Simulation summary

Zn3AgPt4Sr2 (P-4m2, tetragonal) | DFT (r2SCAN) | plasma frequency: 3.75 eV | rms Fermi velocity: 7.53 ×10⁵ m/s | resistivity times mean free path: 27.4 ×10⁻¹⁶ Ω m² | lowest plasma frequency: 3.43 eV | highest plasma frequency: 3.90 eV | resistivity times mean free path along best axis: 25.9 ×10⁻¹⁶ Ω m²
RbNaAsS3 (C2/m) | r2SCAN+rVV10 | electron density of states mass: 0.92 m_e | effective density of conduction states at 300 K: 2.2e+19 per cm³ | distance to the next conduction band: 1.40 eV | hole mass: 2.2 m_e | hole density of states mass: 6.8 m_e | effective density of valence states at 300 K: 4.5e+20 per cm³